Mg2Ir5GaB2 (P4/mbm), Al substituting for Ga, 1 in 4
functional: DFT (PBEsol)
substitution energy: -0.7 eV

EuCu2Ga2 (P4/nmm)
functional: DFT (PBEsol)
cell volume per atom: 17 Å3/atom

Be6Mn8Si6O24SeS (P23)
functional: DFT (PBEsol)
remark: not the ground state; doubtful
directionally averaged hole effective mass (harmonic mean): 6.197 m0

V2NiSi2 (C2/m), (0 0 1) surface, film thickness 7.6 Å
functional: DFT (r2SCAN)
average distance from each atom to its closest neighbor: 2.315 Å
film thickness t from the outermost nuclear positions: 6.261 Å
shortest interatomic distance d_min: 2.170 Å

MgAg2Sn (P4/mmm), substitutional indium impurity at the tin site, 1 in every 8 substituted
functional: hybrid DFT (HSE06)
remark: doubtful
substitution energy: -0.1 eV

Ba2Au3Sn4Ge (P-4m2), neutral Sn-on-Au antisite (5-fold site), 30-atom cell
functional: DFT (r2SCAN)
mean outward relaxation of the nearest neighbours around the defect: 0.152 Å
maximum displacement of a host atom from its unrelaxed position: 0.231 Å

FePtNi2 (I-4m2)
functional: MACE-MPA-0 (machine-learned potential)
Voigt–Reuss–Hill shear modulus: 95.55 GPa
Hill Young's modulus EH: 249.2 GPa
C11: 300.7 GPa
C12: 174.3 GPa
C13: 170.3 GPa
C33: 279.6 GPa

BaTeS3 (Pnma), Cs substituting for Ba, 1 in 8
functional: DFT (r2SCAN)
a-axis lattice constant: 7.615 Å
b lattice parameter: 6.987 Å
c-axis lattice parameter: 11.10 Å
mean dopant-site bond length (CN = 9): 3.608 Å
volume change per atom: 1.480 %